DFT results

HSE06 hybrid DFT run on Ca2CdSb2 (space group Pnma, no. 62) finished: computed Eg^dir = 0.898 eV
HSE06 hybrid DFT run on Hf3N8TaTi4 (space group R-3m, no. 166) finished: D(E) averaged from about 0.4 eV below to about 0.4 eV above EF = 0.323 states/eV per atom
r2SCAN+D3(BJ)-ATM run on MgO5Si2(001) (space group Cmcm, no. 63), 4.8 Å thick finished: E_vac − E_VBM = 7.37 eV
GGA-PBEsol run on As3Sb2TeY6 (space group P-1, no. 2), neutral Sb_As (site 1 of 2), 36 atoms/cell finished: D(E) averaged from about 0.4 eV below to about 0.4 eV above EF = 0.227 states/eV per atom
r2SCAN meta-GGA run on La2Au3Cu (space group Pmm2), neutral Cu vacancy, 24-atom cell finished: average displacement of first-nearest-neighbor atoms away from the defect site = -0.051 angstrom, maximum host-atom displacement Δr_max = 0.068 angstrom
MACE-MPA-0 (machine-learned potential) run on Rb2S4SeTe (space group P1, no. 1) finished: Voigt–Reuss–Hill shear modulus = 3.75 GPa, VRH Young's modulus = 9.73 GPa, maximum phonon frequency at Γ (simulation cell) = 448.9 cm^-1, Hill-averaged Poisson ratio = 0.296, polycrystalline longitudinal sound velocity = 2.048 km s⁻¹, vt (polycrystal) = 1.103 km s⁻¹
vdW-DF2 run on VNi5, (110) film, about 9 Å thick ({311} on the underlying cubic axes) finished: E_vac − EF = 4.84 eV
SevenNet-0 (machine-learned potential) run on HNi2 (space group P-3m1, no. 164), neutral V_Ni, 27-site supercell, μ_Ni at the Ni-rich limit finished: E_f = 0.76 eV